| formula | space group | functional | remark | result |
|---|---|---|---|---|
| Ag$_{2}$Ga$_{2}$STe$_{3}$ | C2, monoclinic | WC | without LO-TO splitting | highest zone-center phonon 310 cm-1 |
| SrCa$_{3}$Ge$_{4}$ | Cm, monoclinic | DFT (PBEsol) | - | volume 25 Å³/atom |